formula	space group	theory	result
Mn5SiO12	P-1	r2SCAN+U	ΔH_f -2.02 eV per atom
Mn2Na2Ni3O10Sn2	P-1	r2SCAN meta-GGA	bulk modulus 136 GPa
PtP2S6	C2/m	a fit to the RPA's screening (on r2SCAN's bands)	reciprocal screening length 1.22 Å⁻¹
AlC4Cr5	P63/mmc	DFT (PBEsol)	ΔH_f -0.06 eV per atom
LuNi2O4	Fd-3m	r2SCAN meta-GGA	largest atom-resolved magnetic moment 1.33 μB; magnetization 0.45 T; spin polarization ratio at the Fermi energy (absolute value) 100 %; magnetic energy difference ΔE = E_other − E_FM (lowest-energy other order) 16 meV per magnetic atom
Hf3Si5	P-6m2	r2SCAN meta-GGA	ΔH_f -0.34 eV per atom
In2Si	Fm-3m	r2SCAN meta-GGA	atomic volume 25.2 A^3/atom
Nb3O10Rh	Pm	r2SCAN meta-GGA	atomic volume 12.0 A^3/atom